First-principles data

HISS gives Fe2NiSn (space group P4/mmm, no. 123) (on the lattice of Ir2NiSn) (remark: without LO-TO splitting) a highest-frequency Γ mode without LO–TO splitting of 270 1/cm.
PBEsol predicts that ordered Ge0.5Si3.5C (space group Imm2, no. 44) has a volume per atom of 15.6 Å^3/atom.
r2SCAN predicts that As3Li4MnO12V (space group P1, no. 1) has a volume per atom of 12.1 Å^3/atom.
LDA predicts that S2Se2VW (space group P-3m1, no. 164) has a net spin moment of 0.03 Bohr magnetons per atom.
PBEsol predicts that Se2SrTe (space group P4mm, no. 99) has a C44 of 5.32 GPa and a Hill-averaged Poisson ratio of 0.320.
HSE06 predicts that Au3FrK2Sb2 (space group R-3m, no. 166) (on the lattice of FrK2Ag3Sb2) has a calculated band gap of 1.47 eV.
vdW-DF-cx predicts that C12H10Cl2ZnN2O4 (space group P-1, no. 2) (on the lattice of C12H10Cl2HgN2O4) has a hole effective mass (harmonic mean over directions) of 3.986 m_0.
PBEsol predicts that Ga2Rh2Sr (space group Fddd, no. 70) has an isotropic shear modulus μ (Hill approximation) of 33.33 GPa, a Young's modulus (Voigt–Reuss–Hill average) of 88.68 GPa, a Hill-averaged Poisson ratio of 0.330, a vL (polycrystal) of 4.264 km s⁻¹, a speed of sound (shear waves, polycrystal) of 2.146 km s⁻¹ and a Debye temperature ΘD from the average sound velocity of 264.6 K.
r2SCAN predicts that B2 SbY has a calculated band gap of 0.00 eV.
PBEsol0 predicts that Be4Te5Zn (space group I-4m2, no. 119) has an onset energy of strong light absorption (abs. coeff. 10/μm) of 4.577 eV, an optical reflectivity at a wavelength of 589 nm of 20.00 %, a n at 589 nm of 2.618, an extinction coefficient k at 589 nm of 0.000, a n at 193 nm of 3.542 and an extinction coefficient k at 193 nm of 2.998.
HSE06 predicts that BaO8Zn7 (space group P3m1, no. 156) has an electron effective mass of 0.26 m_0.
r2SCAN predicts that MoMnNi6 (space group P-6m2) has an average DOS within approximately ±0.2 eV of the Fermi level of 0.809 states/eV per atom, a spin polarization P close to the Fermi level of 20.54 % and a maximum local spin moment of 3.789 μ_B.
mBEEF gives GaIrNiPt (space group P4/nmm, no. 129) an average DOS within approximately ±0.2 eV of the Fermi level of 0.706 states/eV per atom, a spin polarization P close to the Fermi level of -45.76 % and a maximum local spin moment of 0.979 μ_B.
HSE06 predicts that RuTa2W2 (space group I4/mmm, no. 139) (remark: without LO-TO splitting) has a highest-frequency Γ mode without LO–TO splitting of 220 1/cm.
r2SCAN gives La4Rh2Cu3Au (space group Cm) an average DOS within approximately ±0.2 eV of the Fermi level of 0.579 states/eV per atom.
DD-r2SCANH predicts that MgSSeZn (space group Pm, no. 6) (+1.6% biaxial strain in the (001) plane) has a calculated band gap of 3.70 eV.
PBEsol predicts that Ca2Pd2Zn (space group Immm, no. 71) (+1.8% shear strain between [010] and [100]) has an average DOS within approximately ±0.2 eV of the Fermi level of 0.409 states/eV per atom, a strain energy of 0.742 meV per atom and a shear stress of 0.684 GPa.
HSE06+D3(BJ) gives C16H8S3 (space group P212121, no. 19) an electron effective mass of 3.66 m_0.
PET-OMat-S (machine-learned potential) gives Co4P4Se3S (space group R3) (remark: without LO-TO splitting) a highest-frequency Γ mode without LO–TO splitting of 409 1/cm.
LDA predicts that Ga2SSeTe (space group Cc, no. 9) (+1.5% shear strain between [010] and [001]) has an optical transition energy (median) of 4.610 eV.
PBEsol predicts that Ge2Te7Ti2 (space group C2/m, no. 12) has an average of the 4 shortest interatomic distances from the Ti site of 2.723 Å.
rev-vdW-DF2 predicts that MoSe4Ta (space group C2/m, no. 12) has an average DOS within approximately ±0.2 eV of the Fermi level of 0.522 states/eV per atom.
r2SCAN+D3(BJ)-ATM predicts that S3SeVW (space group P3m1, no. 156) (at 8 GPa) has a net spin moment of 0.14 Bohr magnetons per atom.
mTASK gives Ce2In8Pd (space group P4/mmm, no. 123) an average DOS within approximately ±0.4 eV of the Fermi level of 0.603 states/eV per atom, a spin polarization P close to the Fermi level of 38.04 % and a maximum local spin moment of 0.899 μ_B.